Calculated properties

Q: What does DFT (r2SCAN) give for tetragonal Sr$_2$PdAu$_3$Al$_4$ (P$\bar{4}$m2)?
A: The closest Au–Al contact distance is 2.55 Å, the closest Pd–Al contact distance is 2.55 Å and the closest Sr–Pd contact distance is 3.40 Å.

Q: What does r2SCAN+rVV10 give for monoclinic C$_{18}$H$_{18}$O$_6$Zn (C2)?
A: The closest H–O contact distance is 0.98 Å, the closest H–C contact distance is 1.08 Å, the closest C–O contact distance is 1.26 Å, the d$_{NN}$(C–C) is 1.34 Å and the closest Zn–O contact distance is 1.99 Å.

Q: What does r2SCAN+rVV10 give for tetragonal KTlPo$_2$ (I4/mcm)?
A: The closest Tl–Po contact distance is 3.00 Å and the closest K–Po contact distance is 3.71 Å.

Q: What does DFT (r2SCAN) give for A15 Nb$_3$Os (Pm$\bar{3}$n)?
A: The d$_{NN}$(Nb–Nb) is 2.57 Å and the closest Nb–Os contact distance is 2.88 Å.

Task: estimate the DFT (r2SCAN) result for rhombohedral Cu$_{18}$Ga (R$\bar{3}$).
Answer: d$_{NN}$(Cu–Cu) 2.52 Å and closest Cu–Ga contact distance 2.55 Å

Task: estimate the DFT (r2SCAN) result for tetragonal Sr$_4$Pd$_4$Al (P4$_2$/n).
Answer: closest Pd–Al contact distance 2.42 Å and closest Sr–Pd contact distance 3.11 Å

Q: What does r2SCAN+U give for RbIn2NpBr6 (R3)?
A: The closest Np–Br contact distance is 2.89 Å, the closest In–Br contact distance is 3.20 Å and the closest Rb–Br contact distance is 3.37 Å.

Task: estimate the DFT (r2SCAN) result for orthorhombic CaRu$_2$B$_6$ (Immm).
Answer: d$_{NN}$(B–B) 1.73 Å, closest Ru–B contact distance 2.12 Å and closest Ca–B contact distance 2.85 Å

Task: estimate the DFT (r2SCAN) result for Ag2MgP2S6 (C2/c).
Answer: closest P–S contact distance 2.04 Å, closest Ag–S contact distance 2.48 Å and closest Mg–S contact distance 2.60 Å

Task: estimate the DFT (r2SCAN) result for monoclinic Ba$_2$SnOF$_6$ (Cc).
Answer: closest Sn–O contact distance 1.95 Å, closest Sn–F contact distance 2.01 Å and closest Ba–F contact distance 2.62 Å

Task: estimate the DFT (r2SCAN) result for cubic HfVFe$_4$ (F$\bar{4}$3m).
Answer: d$_{NN}$(Fe–Fe) 2.43 Å, closest Hf–Fe contact distance 2.86 Å and closest V–Fe contact distance 2.86 Å

Q: What does DFT (r2SCAN) give for monoclinic La$_8$IrPd$_2$ (C2/m)?
A: The closest La–Ir contact distance is 2.81 Å and the closest La–Pd contact distance is 3.02 Å.